Simulation summary

Formula  Theory  Result
Pm-3n W(111) on P-3m1 Ge2Sb2Te5(0001)  r2SCAN+rVV10  shortest distance across 2.69 Å; interface dipole -0.56 eV
orthorhombic ScSi(001) grown on trigonal SiO$_2$(10$\bar{1}$0)  r2SCAN+rVV10  shortest distance across 1.76 Å
Pa-3 PdAs2(100) on P-4m2 InGaAs2(100) [zincblende (110)]  r2SCAN+rVV10  shortest distance across 2.48 Å; interface dipole 0.31 eV
body-centered cubic Nb(110) grown on anosovite-type Ta$_3$N$_5$(001)  r2SCAN+rVV10  shortest distance across 2.01 Å; interface dipole 1.53 eV
cubic ScS(100) grown on monoclinic Al$_2$O$_3$(100)  r2SCAN+rVV10  shortest distance across 2.98 Å; interface dipole 0.15 eV
cubic YPd$_3$(111) grown on rhombohedral MoS$_2$(0001)  r2SCAN+rVV10  shortest distance across 2.51 Å; interface dipole -0.79 eV
trigonal Co$_2$AlSi$_2$(0001) grown on tetragonal AgGaS$_2$(101)  r2SCAN+rVV10  shortest distance across 2.22 Å; interface dipole 0.43 eV
β-Ta$_2$N(10$\bar{1}$0) grown on orthorhombic GdScO$_3$(110)  r2SCAN+rVV10  shortest distance across 1.96 Å; interface dipole 1.38 eV
rhombohedral Ni$_3$C(01$\bar{1}$2) grown on orthorhombic SnS(100)  r2SCAN+rVV10  shortest distance across 2.17 Å; interface dipole 0.80 eV
D0a Cu$_3$Al(001) grown on cubic AgBr(100)  r2SCAN+rVV10  shortest distance across 2.46 Å; interface dipole -0.98 eV
hexagonal Zr(10$\bar{1}$1) grown on cubic InP(110)  r2SCAN+rVV10  shortest distance across 2.47 Å; interface dipole -0.95 eV
P-6m2 NbN(10-10) on Pnma Li3PO4(101)  r2SCAN+rVV10  shortest distance across 2.02 Å; interface dipole 0.75 eV